DFT results

Within HISS, triclinic Mn-Au-Ag compound MnAu2Ag6 [P-1] (+1% uniaxial deformation along [100]) is found to have a density of states within about 0.2 eV of the Fermi level of 0.238 states/eV per atom, a spin polarisation near the Fermi level of -5.93 % and a largest spin moment on one atom of 4.630 μB.
NbSiSe [P4/nmm] (+0.8% biaxial strain in the (001) plane) was studied in rev-vdW-DF2, where its density of states within about 0.2 eV of the Fermi level equals 0.461 states/eV per atom, its energy relative to the unstrained cell equals 1.808 meV/atom and its mean in-plane stress, positive in tension equals 1.956 GPa.
trigonal Hf2ZrSeTe5 [P3m1] was studied in DFT-LDA, where its density of states within about 0.2 eV of the Fermi level equals 0.263 states/eV per atom.
Within r2SCAN+D3(BJ), monoclinic As2Te5 [C2/m] is found to have a density of states within about 0.2 eV of the Fermi level of 0.095 states/eV per atom.
Within TPSS, trigonal ruthenium titanium oxide (RuTi2O6) [P312] is found to have a density of states within about 0.2 eV of the Fermi level of 0.323 states/eV per atom, a spin polarisation near the Fermi level of -86.37 % and a largest spin moment on one atom of 1.273 μB.
rhombohedral Sc-Pt-Ni-Ga compound Sc4PtNi2Ga [R-3m] was studied in HSE12s, where its density of states within about 0.2 eV of the Fermi level equals 0.491 states/eV per atom.
tetragonal SiTe2 [I-42d] (pressure: 6 GPa) was studied in GGA-PBEsol, where its density of states within about 0.2 eV of the Fermi level equals 0.159 states/eV per atom.
Within GGA-PBEsol, tetragonal Sr2CuO2Cl2 [I4/mmm] (+2% uniaxial deformation along [110]) is found to have a density of states within about 0.2 eV of the Fermi level of 0.129 states/eV per atom, an energy relative to the unstrained cell of 2.984 meV/atom and a uniaxial stress, positive in tension of 2.852 GPa.
Within GGA-PBEsol, monoclinic platinum palladium nickel germanide (PtPd2NiGe4) [Pm] (+1.5% uniaxial deformation along [001]) is found to have a density of states within about 0.2 eV of the Fermi level of 0.300 states/eV per atom, an energy relative to the unstrained cell of 1.137 meV/atom and a uniaxial stress, positive in tension of 1.776 GPa.
Within HSE, tetragonal niobium chromium molybdenum boride (Nb4CrMoB4) [P4/m] (cell parameters taken from Nb4CrCuB4) is found to have a density of states within about 0.2 eV of the Fermi level of 0.259 states/eV per atom, a shear modulus (Hill average) of 220.3 GPa, a Young's modulus (Hill average) of 537.6 GPa, an elastic constant C11 of 644.0 GPa, an elastic constant C12 of 156.1 GPa and an elastic constant C13 of 180.6 GPa.
WAl8 [I4/mmm] was studied in HSEsol, where its density of states within about 0.2 eV of the Fermi level equals 0.415 states/eV per atom.
TiAg3 [I4/mmm] was studied in DFT-LDA, where its density of states within about 0.2 eV of the Fermi level equals 0.892 states/eV per atom, its mean Fermi velocity equals 2.755 10⁵ m/s, its largest spin moment on one atom equals 0.000 μB, its shear modulus (Hill average) equals 42.26 GPa, its Young's modulus (Hill average) equals 115.4 GPa and its elastic constant C11 equals 179.3 GPa.
Within r²SCAN, tetragonal gadolinium rhodium phosphide (GdRhP) [I4_1md] is found to have a density of states within about 0.2 eV of the Fermi level of 0.473 states/eV per atom, a spin polarisation near the Fermi level of 9.98 % and a largest spin moment on one atom of 6.806 μB.
monoclinic GePS [C2/m] was studied in r²SCAN, where its density of states within about 0.2 eV of the Fermi level equals 0.288 states/eV per atom.
Within r²SCAN, cubic Hf-Fe-Rh-Tl compound HfFeRhTl [F-43m] is found to have a density of states within about 0.2 eV of the Fermi level of 0.291 states/eV per atom, a mean Fermi velocity of 2.409 10⁵ m/s, a shear modulus (Hill average) of 85.70 GPa, a Young's modulus (Hill average) of 222.5 GPa, an elastic constant C11 of 273.3 GPa and an elastic constant C12 of 139.4 GPa.
Within GGA-PBEsol, L12 ScIr3 is found to have a density of states within about 0.2 eV of the Fermi level of 1.016 states/eV per atom, a mean Fermi velocity of 4.058 10⁵ m/s, a shear modulus (Hill average) of 128.9 GPa, a Young's modulus (Hill average) of 334.0 GPa, an elastic constant C11 of 372.3 GPa and an elastic constant C12 of 222.8 GPa.
Within WC, Hf3Zr3PdSb2 [P-62m] (+4.5% biaxial strain in the (0001) plane, other dimensions held) is found to have a density of states within about 0.2 eV of the Fermi level of 0.612 states/eV per atom.
Within r²SCAN, cubic V-Ga compound V3Ga [Pm-3n] (cell parameters taken from Mo3Ga) is found to have a density of states within about 0.2 eV of the Fermi level of 1.187 states/eV per atom, a spin polarisation near the Fermi level of -53.62 % and a largest spin moment on one atom of 0.569 μB.
La2NiLiGe4 [Amm2] was studied in GGA-PBEsol, where its density of states within about 0.2 eV of the Fermi level equals 0.344 states/eV per atom.
orthorhombic Hf-Co compound HfCo5 [Cmmm] was studied in GGA-PBEsol, where its density of states within about 0.2 eV of the Fermi level equals 0.883 states/eV per atom, its spin polarisation near the Fermi level equals -44.26 %, its shear modulus (Hill average) equals 95.77 GPa, its Young's modulus (Hill average) equals 249.4 GPa, its largest spin moment on one atom equals 1.362 μB and its Poisson's ratio (Hill average) equals 0.302.
Within SCAN, tetragonal Y-Ag-Zn compound Y4AgZn [P4/mmm] is found to have a density of states within about 0.2 eV of the Fermi level of 1.288 states/eV per atom.
PdCu2Zn2 [R-3m] was studied in PBEsol+SOC, where its density of states within about 0.2 eV of the Fermi level equals 0.241 states/eV per atom.
rocksalt NbC [Fm-3m] (+1.6% (110) biaxial strain) was studied in HSE, where its density of states within about 0.2 eV of the Fermi level equals 0.300 states/eV per atom and its mean Fermi velocity equals 9.890 10⁵ m/s.
tetragonal Lu-Zr-Ag compound Lu4ZrAg5 [P4/mmm] was studied in DFT-LDA, where its density of states within about 0.2 eV of the Fermi level equals 0.782 states/eV per atom.